r2SCAN+rVV10 run on F-covered Ru(101̄0) at a coverage of 1.1 F atoms/nm², starting from the clean surface, 0.92 nm² cell (remark: from a provisional projection; r2SCAN+rVV10's magnetism here may be an artefact) finished: pre-modification mean ICOHP of the Ru-Ru back bonds that survive, at surface Ru that becomes bonded to 1 added F = -1.64 eV, avg. ICOHP (Ru–Ru back bonds, intact), after modification, surface Ru bound to 1 added F = -1.54 eV